r2SCAN run on AuRhSnS3 (Cmcm), T = 300 K (remark: metallic, and in good metals electrons carry most of the heat; the lattice part leaves out scattering by electrons, so may be too high) finished: a-axis lattice thermal conductivity = 2.2 W/m·K, lattice thermal conductivity κ_l in the b direction = 0.53 W/m·K, κ_ph ∥ c = 1.6 W/m·K
r2SCAN run on Tb3WO6(BO3) (P6_3), T = 300 K finished: phonon thermal conductivity (κ_ph) = 2.9 W/m·K, κ_L (isotopically pure) = 3.0 W/m·K, lattice contribution to the thermal conductivity with 100 nm grains = 2.2 W/m·K, lattice heat diffusivity = 1.2 mm²/s, C_V/V = 2.52 MJ/(m³ K), heat-capacity-weighted anharmonic linewidth (% of frequency) = 2.5
r2SCAN run on Ba2SrUO6 (P2_1/c), T = 300 K finished: a-axis lattice thermal conductivity = 1.8 W/m·K, lattice thermal conductivity κ_l in the b direction = 1.6 W/m·K, κ_ph ∥ c = 1.8 W/m·K
r2SCAN run on SrSnIrO6 (P-31c), at 600 K finished: a-axis lattice thermal conductivity = 3.2 W/m·K, lattice thermal conductivity κ_l in the b direction = 3.2 W/m·K, κ_ph ∥ c = 1.7 W/m·K
r²SCAN+U run on ZnNiSnO4 (Imma), T = 600 K finished: phonon thermal conductivity (κ_ph) = 11 W/m·K, κ_L (isotopically pure) = 11 W/m·K, lattice contribution to the thermal conductivity with 100 nm grains = 5.9 W/m·K, lattice heat diffusivity = 3.2 mm²/s, C_V/V = 3.39 MJ/(m³ K), heat-capacity-weighted anharmonic linewidth (% of frequency) = 2.7
r²SCAN+U run on NiMnCr2O6 (R3), T = 600 K finished: a-axis lattice thermal conductivity = 12 W/m·K, lattice thermal conductivity κ_l in the b direction = 12 W/m·K, κ_ph ∥ c = 12 W/m·K
r²SCAN+rVV10 run on MgHgSe2 (P3m1), at 300 K finished: a-axis lattice thermal conductivity = 2.0 W/m·K, lattice thermal conductivity κ_l in the b direction = 2.0 W/m·K, κ_ph ∥ c = 0.95 W/m·K
r²SCAN+rVV10 run on ordered HfSe1.5S0.5 (P-3m1), T = 300 K finished: a-axis lattice thermal conductivity = 10 W/m·K, lattice thermal conductivity κ_l in the b direction = 10 W/m·K, κ_ph ∥ c = 2.3 W/m·K
r2SCAN run on ZrO2 (Pca21), at 300 K finished: phonon thermal conductivity (κ_ph) = 8.6 W/m·K, κ_L (isotopically pure) = 8.7 W/m·K, lattice contribution to the thermal conductivity with 100 nm grains = 6.0 W/m·K, lattice heat diffusivity = 3.1 mm²/s, C_V/V = 2.75 MJ/(m³ K), heat-capacity-weighted anharmonic linewidth (% of frequency) = 1.9 [experiment: ZrO2 (fluorite, Fm-3m): thermal conductivity = 2.1 W/(m K)]
r²SCAN+U run on FeAlTeO6 (P-31c), T = 300 K finished: a-axis lattice thermal conductivity = 13 W/m·K, lattice thermal conductivity κ_l in the b direction = 13 W/m·K, κ_ph ∥ c = 11 W/m·K
r²SCAN+U run on braunite (Mn7SiO12), T = 300 K finished: phonon thermal conductivity (κ_ph) = 3.2 W/m·K, κ_L (isotopically pure) = 3.2 W/m·K, lattice contribution to the thermal conductivity with 100 nm grains = 2.4 W/m·K, lattice heat diffusivity = 1.1 mm²/s, C_V/V = 2.94 MJ/(m³ K), heat-capacity-weighted anharmonic linewidth (% of frequency) = 2.2
r²SCAN+U run on inverse spinel CuFe2O4 (Imma), T = 300 K finished: a-axis lattice thermal conductivity = 18 W/m·K, lattice thermal conductivity κ_l in the b direction = 19 W/m·K, κ_ph ∥ c = 12 W/m·K [experiment: CuFe2O4 (phase not stated): thermal conductivity = 6.28 W/(m K) (298 K, approximate)]
r2SCAN run on Ca5Ge2P6 (Pbam), at 300 K finished: a-axis lattice thermal conductivity = 2.9 W/m·K, lattice thermal conductivity κ_l in the b direction = 1.9 W/m·K, κ_ph ∥ c = 5.4 W/m·K
r2SCAN run on Zn5In2S8 (I-4m2), T = 600 K finished: phonon thermal conductivity (κ_ph) = 4.4 W/m·K, κ_L (isotopically pure) = 4.5 W/m·K, lattice contribution to the thermal conductivity with 100 nm grains = 2.5 W/m·K, lattice heat diffusivity = 2.4 mm²/s, C_V/V = 1.87 MJ/(m³ K), heat-capacity-weighted anharmonic linewidth (% of frequency) = 3.7
r²SCAN+U run on ZnMn2SnO6 (R3), T = 300 K finished: a-axis lattice thermal conductivity = 6.4 W/m·K, lattice thermal conductivity κ_l in the b direction = 6.4 W/m·K, κ_ph ∥ c = 4.7 W/m·K
r2SCAN run on AgAsO4 (C2/c), at 600 K finished: phonon thermal conductivity (κ_ph) = 4.2 W/m·K, κ_L (isotopically pure) = 4.2 W/m·K, lattice contribution to the thermal conductivity with 100 nm grains = 3.3 W/m·K, lattice heat diffusivity = 1.7 mm²/s, C_V/V = 2.51 MJ/(m³ K), heat-capacity-weighted anharmonic linewidth (% of frequency) = 3.4
r²SCAN+U run on brownmillerite Sr2Fe2O5 (Ima2), T = 300 K finished: phonon thermal conductivity (κ_ph) = 2.2 W/m·K, κ_L (isotopically pure) = 2.2 W/m·K, lattice contribution to the thermal conductivity with 100 nm grains = 1.7 W/m·K, lattice heat diffusivity = 0.87 mm²/s, C_V/V = 2.50 MJ/(m³ K), heat-capacity-weighted anharmonic linewidth (% of frequency) = 8.0
r2SCAN run on B4TeO8 (C2/c), at 300 K finished: a-axis lattice thermal conductivity = 9.2 W/m·K, lattice thermal conductivity κ_l in the b direction = 9.1 W/m·K, κ_ph ∥ c = 10 W/m·K
r2SCAN run on Sr2YRuO6 (P2_1/c), T = 600 K finished: a-axis lattice thermal conductivity = 1.7 W/m·K, lattice thermal conductivity κ_l in the b direction = 1.7 W/m·K, κ_ph ∥ c = 1.8 W/m·K
r2SCAN run on half-Heusler HoNiBi, T = 600 K finished: phonon thermal conductivity (κ_ph) = 5.3 W/m·K, κ_L (isotopically pure) = 5.3 W/m·K, lattice contribution to the thermal conductivity with 100 nm grains = 4.0 W/m·K, lattice heat diffusivity = 2.8 mm²/s, C_V/V = 1.87 MJ/(m³ K), heat-capacity-weighted anharmonic linewidth (% of frequency) = 1.9
r2SCAN run on zinc-blende GaP (F-43m), at 600 K finished: phonon thermal conductivity (κ_ph) = 42 W/m·K, κ_L (isotopically pure) = 44 W/m·K, lattice contribution to the thermal conductivity with 100 nm grains = 15 W/m·K, lattice heat diffusivity = 21 mm²/s, C_V/V = 1.97 MJ/(m³ K), heat-capacity-weighted anharmonic linewidth (% of frequency) = 1.4
r²SCAN+U run on FeAlTiO5 (Cmc21), at 300 K finished: a-axis lattice thermal conductivity = 9.8 W/m·K, lattice thermal conductivity κ_l in the b direction = 9.6 W/m·K, κ_ph ∥ c = 12 W/m·K
r²SCAN+rVV10 run on PtGeS4 (C2/m), T = 600 K finished: phonon thermal conductivity (κ_ph) = 11 W/m·K, κ_L (isotopically pure) = 11 W/m·K, lattice contribution to the thermal conductivity with 100 nm grains = 6.8 W/m·K, lattice heat diffusivity = 5.3 mm²/s, C_V/V = 2.05 MJ/(m³ K), heat-capacity-weighted anharmonic linewidth (% of frequency) = 1.6
r²SCAN+U run on CoMn4O8 (C2/m), T = 600 K finished: a-axis lattice thermal conductivity = 6.4 W/m·K, lattice thermal conductivity κ_l in the b direction = 7.7 W/m·K, κ_ph ∥ c = 2.9 W/m·K